Calculations on Nb3Mo(PO4)6 (R3, rhombohedral) with r²SCAN+U yield a valence-band separation E_v1 − E_v2 within the VBM spin channel of 0.00 eV and an energy separation between the spin-up and spin-down valence-band maxima of 1.83 eV.

With r²SCAN+rVV10, we obtain for CuGaGeTe4 (I-4) an ab-plane hole mass of 0.35 m_0 and a c-axis hole mass m_h,c of 0.48 m_0.

With r²SCAN+rVV10, we obtain for Rb2ReBr2Cl4 (I4/mmm, tetragonal) a principal component of the electric field gradient at the chlorine site of 14.0 ×10²¹ V/m², a chlorine electric field gradient (EFG) asymmetry parameter of 0.00, a Cl NQCC (absolute value) of 27.6 MHz and a highest nuclear quadrupole resonance frequency of chlorine of 13.8 MHz.

Calculations on Sc4Cu2Ga5 (P2/m, monoclinic) with DFT (r2SCAN) yield an average Bader volume per Sc atom of 11.6 Å3, an average Bader volume per Cu atom of 18.1 Å3 and an average Bader volume per Ga atom of 21.9 Å3.

With DFT (r2SCAN), we obtain for Sr2RuNbO6 (P4/mmm, tetragonal) a saturation magnetic polarisation J_s of 0.11 T and a spin polarization at the Fermi level of -81 %.

Calculations on ordered YCu2In0.5Ga1.5 (P-4m2, tetragonal) with DFT (r2SCAN) yield a plasma energy ħω_p of 5.70 eV, an rms band velocity at the Fermi level of 7.00 ×10⁵ m/s, a product of resistivity and mean free path of 11.3 ×10⁻¹⁶ Ω m², a minimum unscreened plasma frequency of 5.23 eV, a largest principal plasma frequency of 5.92 eV and a resistivity scaling figure of merit ρλ for the best axis of 10.2 ×10⁻¹⁶ Ω m².

Calculations on ScAl2Ge2 (P-3m1, trigonal) with DFT (r2SCAN) yield a color coordinate L* of 75, a redness (a*) of 2, a b* (CIELAB color) of 0.00 and a CIELAB chroma of 2.

Calculations on C8H5Br2NO4 (P21/c, monoclinic) with r²SCAN+rVV10 yield a principal component of the electric field gradient at the nitrogen site of -2.20 ×10²¹ V/m², a nitrogen electric field gradient (EFG) asymmetry parameter of 0.21, a N NQCC (absolute value) of 1.09 MHz and a highest nuclear quadrupole resonance frequency of nitrogen of 0.872 MHz.

With DFT (r2SCAN), we obtain for Au7As (Fm-3m) an ε_2 at 0.5 eV excluding the intraband (Drude) term of 52, an ε_2 at 0.75 eV excluding the intraband (Drude) term of 68, an ε_2 at 1 eV excluding the intraband (Drude) term of 60, an ε_2 at 1.25 eV excluding the intraband (Drude) term of 38, an ε_2 at 1.5 eV excluding the intraband (Drude) term of 30 and an ε_2 at 2 eV excluding the intraband (Drude) term of 17.

Calculations on Ca2Ir3Ge5 (Ibam, orthorhombic) with DFT (r2SCAN) yield a real part of the relative permittivity at 633 nm of 2.2 and a dielectric loss factor ε″ at 633 nm wavelength of 14.

Calculations on YAsS (I4/mmm, tetragonal) with DFT (r2SCAN) yield an electronic density of states at the Fermi level N(E_F) of 0.083 per eV per atom.

Calculations on Fe4Co3 (R-3m, rhombohedral) with DFT (r2SCAN) yield a free-carrier plasma energy without interband screening of 6.78 eV, a minimum unscreened plasma energy over polarizations of 6.62 eV, a lowest plasmon energy of 7.00 eV, a localised surface plasmon Q factor (−ε_1/ε_2) for 633 nm light of 0.28, a solar absorptance α_s (opaque) of 35 % and a T_lum (film thickness 10 nm) of 25 %.